First-principles data

Crystal	Symmetry	Theory	Energy width ΔE of the transparent range above the lowest plasmon resonance [eV]	Width of the photon-energy interval showing hyperbolic behaviour [eV]	CIELAB chroma C*$_{ab}$	CIELAB L*	CIELAB a*	CIELAB yellow-blue coordinate b*
Na$_2$SbBr$_4$	I4/mmm, #139	r2SCAN+rVV10	0.52	2.17	72	80	-10	72
Ba$_2$CaHg	P4/mmm, #123	r²SCAN	0.00	0.00	9	80	8	-3
MgAu$_2$	I4/mmm, #139	r²SCAN	0.00	0.00	16	93	-5	15
In$_3$TaSe$_2$	P$\bar{6}$m2, #187	r2SCAN+rVV10	0.00	0.14	7	85	1	7
MgSc$_3$Hf$_4$N$_8$	R$\bar{3}$m, #166	r²SCAN	0.91	0.00	67	59	53	40
KSrPt2P2	P-3m1	r2SCAN+rVV10	0.00	1.06	12	83	-6	10
TlBa2TeO6	I4/m	r²SCAN	0.75	0.00	10	48	0.00	10
AgTi$_3$S$_6$	R$\bar{3}$, #148	r2SCAN+rVV10	0.00	0.06	11	65	-5	10
KIn$_2$S$_3$	P$\bar{3}$m1, #164	r2SCAN+rVV10	1.18	1.12	7	49	-5	-4
Na3BaNiGe	P4/nmm	r²SCAN	0.00	0.00	11	82	2	11
SrAuO$_2$	P4/mmm, #123	r2SCAN+rVV10	0.11	1.90	39	65	37	13
Hg2AuSbF6	R3	r2SCAN+rVV10	0.00	2.65	16	84	-3	16